DFT results

crystal & symmetry & case & method & remark & result \\
\hline
bare (100) surface of TiN & - & ordered monolayer of the thiol C11H22S (R-SH → RS* + ½ H2, R = undec-10-enyl), 3.2 molecules per square nanometre, with 2 in the computational cell & rev-vdW-DF2 & this kind of calculation missed its lab check & monolayer height, measured from the uncoated surface's highest atom to the molecules' highest atom with H omitted 10.6 Å \\
amorphous In-Ga-Zn-O (In:Ga:Zn = 2:1:1) & - & O atom (bonded to 2 In, 1 Ga and 1 Zn at 1.97 to 2.23 Å), melt-quench model no. 8, without defects & LAK on r2SCAN geometries & such values missed their lab check; a learned potential made the glass & ¹⁷O C_Q 1.53 MHz \\
amorphous In-Ga-Zn-O (In:Ga:Zn = 3:2:1) & - & O atom (neighbours Ga at 1.82 Å (which has 4 O), In at 2.09 Å (6 O), In at 2.14 Å (6 O)), pristine, quenched model 4, 1 eV broadening, energies calibrated against the measured ZnO peak & LAK with a full core hole on r2SCAN geometries & not checked against measurements; a learned potential made the glass & absolute height of the 1st of 2 peaks in the oxygen K-edge absorption spectrum 0.78 Mb; absolute height of the 2nd of 2 peaks in the oxygen K-edge absorption spectrum 0.92 Mb \\
amorphous indium-gallium oxide (1:5 In:Ga) & - & O atom (bonded to 1 In and 2 Ga; 2.30 Å from the defect) at interstitial H (charge -1; as a hydroxyl; nearest metals Ga at 2.6 Å, Ga at 2.6 Å, Ga at 2.8 Å, Ga at 2.8 Å and In at 3.0 Å) & LAK on r2SCAN geometries & such values missed their lab check; a learned potential made the glass; the structure isn't a minimum in HSE06; metals trap two of the electrons, and in HSE06 such forms are almost never as stable as charge +1; includes a lasting rearrangement of the glass & ¹⁷O C_Q 5.55 MHz \\
anatase TiO2 with 2 La for Ti and 1 W for Ti in 8 formula units & - & lowest arrangement found, stress-free, space group P1, the ideal anatase cell's axes a ≤ b & LDA & the same calculation in PBEsol on the r2SCAN+rVV10 structure missed its lab check; the anatase cell is probably only metastable; the anatase cell is partly reconstructed & relative permittivity at optical frequencies for E ∥ b 5.15 \\
2×1-reconstructed Si(100) surface with each dimer atom capped by a single hydrogen atom & - & reaction Si-H* + LaCp3 → Si-La(C5H5)2* + CpH (ligand exchange on a hydrogen-ended surface), calculated in a cell of 1.18 square nanometers & r2SCAN+rVV10 & - & length of the newly formed La–Si bond in the product 3.16 Å \\
single Cu adatom on 1L-WS$_{2}$ & - & - & HSE06//r2SCAN+rVV10 & the same calculation in r2SCAN+rVV10 missed its lab check on barriers & lowest hopping diffusion barrier 0.108 eV \\
bilayer of GaSe-type GaInTe2 (Te-Ga-In-Te from the bottom) midway between AbbA BaaB and AbbA CbbC stacking & - & site letters run upward through the stack, cations lowercase and anions uppercase & LDA & not checked against measurements & ΔE w.r.t. AbbA BaaB stacking 22.28 meV per unit cell; d$_{int}$ (distance between the layers' facing atomic planes) 3.354 Å; potential step (top vacuum minus bottom vacuum) -204.7 mV \\
zinc-blende InP & F-43m & Se on P's site next to a vacancy of P, charge +1, spin 1/2, about C1 symmetry, nucleus: P with 4 In at 2.55 to 2.56 Å, 2.56 Å from the atom with the most spin & HSE06 & this charge is never the stable one; the isotropic part lacks core polarization & weakest principal phosphorus-31 hyperfine coupling 88.8 MHz; median-magnitude eigenvalue of A(³¹P) 90.2 MHz; ³¹P HFC A$_{zz}$ (principal value of largest magnitude) 137 MHz \\
aqueous etch step in which HF and H$_{3}$O⁺ together break the Si-O bond of the Sn-silicate cluster SiF$_{3}$-OSn(OH)$_{3}$ & - & 3 more waters included explicitly, 1 mol dm⁻³ etchant with its components already associated, proceeds associatively & ωB97M-V/C-PCM//B3LYP-D4 & this method missed its lab check; the metal has fewer neighbors than in many solids, so may react far more easily than its film; the metal may hold too few waters; forms with a further bridge, which can be much lower, were left out & Gibbs free energy barrier at 25 °C (largest rise from the reactants or any preceding minimum) 30.8 kJ mol⁻¹; log10(k$_{Eyring}$/s⁻¹) per bond at 25 °C with 1 mol/L pre-associated etchant 7.4 \\
2H-MoS$_{2}$ & - & pair made of an interstitial hydrogen atom and a selenium atom occupying a sulfur lattice site, 2H polytype, at the measured lattice, charge 0, C1 symmetry, local vibrational mode: the 3rd highest of 3, a bend or wag of H across its bond to S & r2SCAN & - & ω$_{harm}$ 540 cm-1 \\
near-interface N vacancy in Si$_{2}$N$_{2}$O/Si(001) & - & 1.4 Å deep in the a-Si$_{2}$N$_{2}$O layer measured from interface 1, bonded to 3 Si & HSE06 & one site in one model & total spin magnetization in charge state +1 0.00 μB; shortest distance between Si atoms on opposite sides of the vacancy, charge state +1 2.48 Å \\
surface reaction Si(CH$_{3}$)$_{3}$(OC(CF$_{3}$)(CHC(CF$_{3}$)(O)))(ads) → Si(CH$_{3}$)$_{2}$(OC(CF$_{3}$)(CHC(CF$_{3}$)(O)))(ads) + CH$_{3}$(ads) on Cu(111) & - & - & harmonic transition-state theory on r2SCAN+rVV10//rev-vdW-DF2 & the same calculation in rev-vdW-DF2 missed its lab check on barriers & log10(k$_{f}$/s⁻¹) at 200 °C -5.2; log10(k$_{f}$/s⁻¹) at 300 °C -2.1; log10(k$_{f}$/s⁻¹) at 400 °C 0.2; base-10 logarithm of the per-site reverse rate constant in s⁻¹ at 300 °C and unit coverages 1.7; base-10 logarithm of the reactive sticking coefficient at 300 °C -8.2 \\
a-HfO$_{2}$ surface with an areal OH density of 6.7 × 10¹⁴ cm⁻² & - & reaction O-AlCl2* + H2O → O-AlCl(OH)* + HCl (co-reactant's ligand exchange; following O-H* + AlCl3 → O-AlCl2* + HCl; the grafted Al is bonded to one O and one OH of the surface), calculated in a cell of 1.19 square nanometers & transition-state theory on HSE06-D3(BJ)//r2SCAN+rVV10 & r2SCAN+rVV10 missed its lab check on barriers; a lower path may exist; one patch of a glass that a learned potential made; the barrier may be largely the molecule's release from another site; the products lie above the transition state & log10 of the rate constant (s⁻¹) for reaction from the adsorbed state at 300 °C 3.8; log10 of the rate constant (s⁻¹) for reaction from the adsorbed state at 400 °C 5.2 \\
Wulff shape of antipolar orthorhombic (Pbca) Hf0.5Zr0.5O2 & - & long axis a, with water at a chemical potential of -1.0 eV from a free molecule's energy at 0 K, built from the faces (001), (010), (011), (100), (201), (210), (211) & r2SCAN+rVV10 & not checked against measurements & contribution of (210) facets to the total surface area 29 % \\
a-InGaZnO$_{4}$ cooled at a rate of 3 × 10¹² K/s & - & Zn atom (bonded to 5 O; 3.84 Å from the defect) at an O vacancy holding one H (charge -1; as H on metal; the missing O was bonded to 1 In, 1 Ga and 1 Zn; nearest metals Ga at 1.6 Å, In at 1.9 Å, Zn at 1.9 Å, Ga at 3.2 Å and In at 3.5 Å) & r2SCAN & not checked against measurements; a learned potential made the glass; metals trap two of the electrons, and in HSE06 such forms are almost never as stable as charge +1; includes a lasting rearrangement of the glass; without the cell's charged background, about 0.2 eV higher per unit of positive charge; with the core hole its sign may differ & Zn 1s binding energy shift in the initial-state approximation, relative to the Zn mean in the pristine film 0.13 eV; Zn 1s binding energy shift without final-state effects, relative to the same atom in the absence of the defect -0.04 eV \\
first transition state (TS1) along the pathway by which HCl breaks the Al–N bond of AlCl₂(H₂O)-NHAl(OH)₂(H₂O) (a cluster representing AlN) in water & - & 3 further explicit waters, etchant at 1 mol/L, its parts already together, a path on which the metal first binds the new group; at this point: Al-Cl forms & ωB97M-V/SMD//B3LYP-D4 & - & bond order (Wiberg) of the Al–N linkage to the departing fragment 0.45; central Al atomic charge (IAO) 1.13 e; partial charge on the leaving nitrogen from intrinsic atomic orbital analysis -1.05 e; Al-Cl Wiberg bond order (forming bond) 0.36 \\
rutile GeO$_{2}$ & P4$_{2}$/mnm, tetragonal & pair made of a silicon atom occupying a germanium lattice site and a gallium atom occupying a germanium lattice site, ground-state structure at each charge state q & HSE06 & the supercell may bias an open shell's anisotropy; not checked against measurements & strain derivative of the formation energy in charge state 0 under tensile biaxial strain in the (001) plane 5 meV/%; strain derivative of the defect formation energy under uniaxial tension along [100], charge state 0 1 meV/% \\
polar orthorhombic (Pca21) Hf$_{0.5}$Zr$_{0.5}$O$_{2}$ with La on 3.12% of the cation sites and P on 3.12% of the cation sites & - & zero external stress, single Hf$_{15}$Zr$_{15}$LaPO$_{64}$ SQS cell, concerted ferroelectric switching via tetragonal geometry & LDA & not checked against measurements & ΔE$_{sw}$ (switching barrier) 27.3 meV per formula unit; E$_{reversed}$ − E$_{initial}$ (dopants fixed in place) -5.8 meV per formula unit; spontaneous polarization P$_{s}$ (half the switched charge along c) 44.1 μC/cm² \\
bilayer of GaSe-type Ga2SSe (S-Ga-Ga-Se from the bottom) on SnS2 in AbC BaaB stacking & - & stacking sequence read from the bottom up, capital letters denote anions, lattice-matched by strain & LDA & not checked against measurements & theoretical energy band gap 0.74 eV \\
antipolar orthorhombic (Pbca) HfO2 with Sn on 6.25% of the cation sites & - & clamped to the polar phase's (001) plane at +2% biaxial strain, in its own lowest orientation, one quasi-random Hf30Sn2O64 cell & LDA & not checked against measurements & energy relative to the polar o-phase (Pca2_1) film -24.4 meV per formula unit \\
amorphous Ga-Zn oxide (Ga:Zn = 2:1) & - & O atom (bonded to 3 Ga; 2.20 Å from the defect) at an O vacancy holding two H (charge +2; as one H on metal and a hydroxyl; the missing O was bonded to 2 Ga and 1 Zn; nearest metals Zn at 1.7 Å, Ga at 1.8 Å, Ga at 3.1 Å, Ga at 3.3 Å and Ga at 3.3 Å) & r2SCAN & such values missed their lab check; a learned potential made the glass; includes a lasting rearrangement of the glass & ¹⁷O C_Q 5.16 MHz; asymmetry η$_{Q}$ of the quadrupole coupling tensor 0.76 \\
4H-SiC (space group P6₃mc) in which V replaces 2.78% of the Si atoms (1.3×10²¹ cm⁻³) & - & neutral impurity under periodic boundary conditions, cubic-like (k) site surrounded by 4 C, site-symmetry group m (C$_{s}$), cell held at the undoped r2SCAN lattice, without spin-orbit coupling & TASK on r2SCAN geometries & not checked against measurements; another form is close in energy, and other methods may prefer it & theoretical centroid of the third-lowest majority-spin gap impurity band relative to E$_{VBM}$ 2.78 eV; theoretical bottom of the third-lowest majority-spin impurity band in the gap (above the valence band edge) 2.58 eV; theoretical top of the third-lowest majority-spin impurity band in the gap (above the valence band edge) 3.11 eV; filling of the third-lowest majority-spin impurity band in the gap 0.0 %; share on V of the third-lowest majority-spin impurity band in the gap 58 %; share on V's neighbors of the third-lowest majority-spin impurity band in the gap 10 % \\
clean (110) surface of GaAs & - & C atom (bonded to H and 2 C, and to Ga of the surface) of intact adsorbed Pt(MeCp)Me3, coverage 0.74 × 10¹⁴ cm⁻² & PBEsol ΔSCF on r2SCAN+rVV10 geometries & its lab check passed, but had no case like this; partly dissociated, with a bond stretched by over 18% & C 1s core-level binding energy (CLBE, from the surface's pre-adsorption vacuum level, aligned to one measured peak) 289.03 eV \\